DFT results

Compound & Symmetry & Case & Method & Remark & Mean initial-state Se 3d binding energy shift of 4 atoms at 5.2 Å from the defect centre, relative to the pristine crystal [eV] & Initial-state ΔBE(Se 3d) vs. defect-free crystal (single atom at r = 6.0 Å from defect center) [eV] \\
\hline
zinc-blende ZnSe & F-43m & Cl on Se's site next to N on Se's site, charge 0 & r2SCAN & such values missed their lab check, which had only other elements & -0.15 & -0.14 \\